First-principles data

compound & space group & system & theory & remark & result & measured \\
\hline
ordered Cd0.5Mg0.5Cl2 & - & 2D form & RPBE & - & ionization energy 8.07 eV & - \\
antifluorite Mg2Pb & - & - & vdW-DF-cx & - & bulk modulus 42 GPa & bulk modulus 38.6 GPa \\
rock-salt NdS & - & - & r²SCAN & without LO-TO splitting & top optical phonon 253 cm-1 & - \\
chromium rhenium oxide Cr2Re2O9 & Fdd2 & - & PBE+U & - & lattice constant a 6.904 Å; lattice constant b 28.05 Å; lattice constant c 6.639 Å & - \\
potassium bismuth lead oxide KBiPb2O6 & I-42m & - & r2SCAN+rVV10 & - & energy of formation -1.18 eV/atom & - \\
SiGe & P63/mmc & - & optB88-vdW & - & energy of formation 0.43 eV/atom & - \\
Sn6CO & P312 & - & MACE-MPA-0 (machine-learned potential) & doubtful: it relaxed to a cell whose proportions differ from the given one's by over 8% & volume 21.8 Å³/atom & - \\
BaSiCO & P3m1 & - & SevenNet-0 (machine-learned potential) & - & lowest optical phonon at the zone centre (negative if imaginary) 91.24 cm⁻¹ & - \\